First-principles data

r²SCAN on r²SCAN+rVV10 geometries gives a C atom (bonded to H, 2 C and Ru, and to Hf of the surface; one of 2 alike) of intact adsorbed Ru(EtCp)2 on clean (001)-oriented monoclinic HfO2 surface (coverage 0.95 per nm²) (remark: the surface is metastable, as it has a lower form; partly dissociated, with a bond stretched by over 18%; a bond of the surface opens) a Bader charge of C (ground state) of -0.34 e, a Bader charge of C (with the core hole, counting its charge) of -1.34 e, an adsorbate's gain of Bader electrons with the core hole (which overstates the charge transfer) of 0.21 and a range of the initial-state C 1s shifts over the like atoms (highest less lowest) of 0.23 eV.